DFT results

According to PBE, wurtzite lithium chloride(10-10) (film thickness 6.8 Å) has an electron affinity of 1.73 eV.

Measurements on bulk Cu2O (Pn-3m) find a band gap of 2.16 eV. According to HSE03, the (111) surface plane of Cu2O (cuprous oxide) (Pn-3m, #224) (film thickness 5.0 Å) has a theoretical smallest direct gap of 1.744 eV.

At the PBE level, ScInGaN3(100) (P21/m, #11) (film thickness 5.6 Å) shows a mean distance to the nearest neighbour of 2.023 Å, a distance between the film's outermost nuclei of 4.568 Å and a shortest distance between two atoms of 1.863 Å.

According to PBEsol, InAl3As4(100) (I4/mmm, #139) (film thickness 5.4 Å) has a density of states within about 0.2 eV of the Fermi level of 0.455 states/eV per atom.

According to PET-OMat-S+D3(BJ) (machine-learned potential), a 2D form of InGaSe2 (P-3m1, #164) (layer number N = 1) has a formation energy of -0.44 eV/atom.

According to LDA, quartz-type germanium dioxide(0001) (film thickness 5.6 Å) has an ionization potential of 8.20 eV.

At the r²SCAN level, a neutral calcium vacancy (V_Ca) in CaC2 (calcium carbide) (I4/mmm, #139) (Ca-rich limit, 48-atom supercell) shows a formation energy of 8.96 eV.

At the HSE06@PBE level, In2GaP2As(100) (Imm2, #44) (film thickness 8.3 Å) shows a theoretical band gap of 1.85 eV.